Calculated properties

Within PBEsol ΔSCF on r²SCAN+rVV10 geometries, an In atom (in C2H6In; bonded to 2 C, and to Ge of the surface) of reacted InMe3 (split into C2H6In (on Ge) and CH3 (on Ge)) on Ge(100)-(2×1):H with H–Ge–Ge–H dimers (adsorbed at a surface density of 0.78 × 10¹⁴ per cm²) (remark: not checked against measurements; other products may be lower) is found to have a core-level In 3d5/2 binding-energy shift (relative to In bonded to 3 C in gaseous InMe3) of -1.29 eV. Within HSE06 ΔSCF on r²SCAN+rVV10 geometries, a surface In atom (bonded to 6 O; 1.0 Å below the adsorbate-free surface's top heavy atom) beside reacted WF6 (split into F5W (on In and O) and F (on In)) on In2O3(111) (bixbyite, clean surface) (adsorbed at a surface density of 0.56 × 10¹⁴ per cm²) (remark: its lab check passed, but had no case like this; other products may be lower) is found to have a core-level In 3d5/2 binding-energy shift (relative to the substrate's own line) of 0.08 eV. Within PBEsol ΔSCF on r²SCAN+rVV10 geometries, an In atom (bonded to 3 C, and to O of the surface) of intact adsorbed InMe3 on pristine (101) facet of anatase TiO2 (adsorbed at a surface density of 0.86 × 10¹⁴ per cm²) (remark: not checked against measurements) is found to have a core-level In 3d5/2 binding-energy shift (relative to In bonded to 3 C in gaseous InMe3) of -1.56 eV. An In atom (in C2H6In; bonded to 2 C, and to 2 O of the surface) of the adsorbed product of the step O-H* + InMe3 → O-InMe2* + CH4 on low quartz SiO2(10-10) with 7.6 vicinal hydroxyls per nm² (adsorbed at a surface density of 0.76 × 10¹⁴ per cm²) was studied in HSE06 ΔSCF on r²SCAN+rVV10 geometries (remark: not checked against measurements; the product may have lower forms), where its core-level In 3d5/2 binding-energy shift (relative to In bonded to 3 C in gaseous InMe3) equals 0.14 eV. A surface In atom (bonded to 3 As, and to C of the adsorbate; 0.1 Å below the adsorbate-free surface's top heavy atom) beside the adsorbed product of the step ZnEt2 → ZnEt* + Et* on clean InAs(110) (adsorbed at a surface density of 0.64 × 10¹⁴ per cm²) was studied in r²SCAN ΔSCF on r²SCAN+rVV10 geometries (remark: its lab check passed, but had no case like this; the product may have lower forms), where its core-level In 3d5/2 binding-energy shift (relative to the substrate's own line) equals -0.26 eV, its initial-state part of the In 3d5/2 shift (relative to the substrate's own line) equals -0.50 eV and its final-state (screening) part of the In 3d5/2 shift (relative to the substrate's own line) equals 0.24 eV. An In atom (in C2H6In; bonded to 2 C, and to O of the surface) of the adsorbed product of the step InMe3 → InMe2* + Me* on Ru(0001), with a quarter layer of O in hcp hollows (2×2) (coverage 0.99 per nm²) was studied in r²SCAN ΔSCF on r²SCAN+rVV10 geometries (remark: not checked against measurements; the product may have lower forms), where its core-level In 3d5/2 binding-energy shift (relative to In bonded to 3 C in gaseous InMe3, after adding the adsorbate-free surface's work function) equals 0.15 eV, its initial-state part of the In 3d5/2 shift (relative to In bonded to 3 C in gaseous InMe3, after adding the adsorbate-free surface's work function) equals 2.20 eV and its final-state (screening) part of the In 3d5/2 shift (relative to In bonded to 3 C in gaseous InMe3, after adding the adsorbate-free surface's work function) equals -2.05 eV.